Compound & Space group & System & Theory & Cell volume per atom [Å^3/atom] \\
\hline
Sn$_3$SeTe$_2$ & P$\bar{3}$m1 & P3m1 atomic arrangement with 17% mixed pairs & SOGGA & 29 \\
Ca3SeO6 & R-3 & - & HSE12s & 12 \\
ScIr$_2$Co & P4/mmm & - & SevenNet-l3i5 (machine-learned potential) & 15 \\
TiIrCu$_4$ & F$\bar{4}$3m & - & HISS & 12 \\
Mg$_2$RuCu & P4/mmm & - & optB88-vdW & 15 \\
Pb3CdSnS5 & R3m & - & MACE-MPA-0 (machine-learned potential) & 25 \\
Ca$_2$AuO$_2$Cl & R$\bar{3}$m & ε$_{biax}$ = -1% in the (0001) plane & rSCAN & 19 \\
Al$_6$O & R$\bar{3}$m & - & B3PW91 & 21 \\